DFT results

ωB97X-D3(BJ) predicts that the saddle point for the gas-phase WF₆ + CH₃CH₂OH → W(CH₃CH₂O)F₅ + HF protonolysis reaction (on the singlet potential energy surface) has a W-F distance (breaking bond) of 2.23 Å, a W-F Mayer bond order (breaking bond) of 0.45, a H-O distance (breaking bond) of 1.27 Å, a H-O Mayer bond order (breaking bond) of 0.34, a W-O distance (forming bond) of 1.99 Å and a W-O Mayer bond order (forming bond) of 0.85.
ωB97X-D3(BJ) gives the complex of WH₄F₂ with AlH₂F formed when WH₃F₃ and AlH₃ exchange ligands in the gas phase (in the singlet electronic state) a W-F distance (bond that the reaction breaks) of 3.93 Å, a W-F Mayer bond order (bond that the reaction breaks) of 0.00, a Al-H distance (bond that the reaction breaks) of 2.60 Å, a Al-H Mayer bond order (bond that the reaction breaks) of 0.03, a W-H distance (bond that the reaction forms) of 1.69 Å and a W-H Mayer bond order (bond that the reaction forms) of 0.91.
ωB97X-D3(BJ) predicts that the gas-phase TS connecting WOF₄ + (CH₃)₃CNH₂ with WO((CH₃)₃CNH)F₃ + HF by protolysis (on the singlet potential energy surface) has a W-F distance (breaking bond) of 2.60 Å, a W-F Mayer bond order (breaking bond) of 0.15, a H-N distance (breaking bond) of 2.19 Å, a H-N Mayer bond order (breaking bond) of 0.04, a W-N distance (forming bond) of 1.96 Å and a W-N Mayer bond order (forming bond) of 1.09.